First-principles data

With PBE0@PBE, we obtain for the (010) surface of Ta$_2$O$_5$ (tantalum(V) oxide) [Cmmm, orthorhombic] (13.0 Å thick film) an E$_{vac}$ − E$_{CBM}$ of 3.71 eV. When Ta2O5 (phase not stated) is measured, the electron affinity is 3.2 eV.